DFT results

At the r2SCAN+rVV10//rev-vdW-DF2 level, the reaction Ir(acac)3* + H* → Ir(acac)2* + Hacac* on Ir(211) precovered with 5.5 H per nm² (1.82 nm² cell, Hacac: acetylacetone (enol), acac: acetylacetonate) (remark: the same calculation in rev-vdW-DF2 missed its lab check on clean surfaces' barriers; the barrier may be too high, as the path starts above the reactants' lowest state; the path may rise further; only an estimate, as no saddle converged) shows an activation energy Ea (reference: reactants adsorbed separately) of 2.22 eV.
According to r2SCAN+rVV10//rev-vdW-DF2, the reaction Ni(tmeda)Cl* + Al(CH3)2Cl2* → Ni(tmeda)(CH3)Cl* + Al(CH3)Cl2* on Al-terminated Ni2Al3(10-11) (tmeda: tetramethylethylenediamine) (remark: the same calculation in rev-vdW-DF2 missed its lab check; the barrier may be far too high, as the path may not begin at the reactant's lowest pose; further bonds break past the saddle) has an activation energy Ea (reference: reactants adsorbed separately) of 1.74 eV.
At the optB88-vdW//rev-vdW-DF2 level, the reaction Ru(Cp)* + H* → Ru* + CpH* on Al-terminated RuAl(100) (remark: the same calculation in rev-vdW-DF2 missed its lab check; the saddle is only one stage's, and another may be higher; DFT didn't follow the whole path; the saddle is mainly another motion than the bond's breaking) shows an activation energy Ea (reference: reactants adsorbed separately) of 2.33 eV.
According to RPBE//rev-vdW-DF2, the CH₃C + O → CH₂C + OH reaction with all species adsorbed on Rh(100) has an activation energy Ea (reference: reactants adsorbed separately) of 1.40 eV.
According to r2SCAN+rVV10//rev-vdW-DF2, the reaction Ru(CH2CHCHCH2)(PhEt)* + O* → Ru(CH2CHCHCH)(PhEt)* + OH* on Ru(10-15) precovered with 5.9 O per nm² (1.69 nm² cell, PhEt: ethylbenzene) (remark: the same calculation in rev-vdW-DF2 missed its lab check on clean surfaces' barriers; the layer rearranges into a higher form than its reference, and a lower one may exist; the search may have missed a lower arrangement of the layer) has an activation energy Ea (reference: reactants adsorbed separately) of 1.11 eV.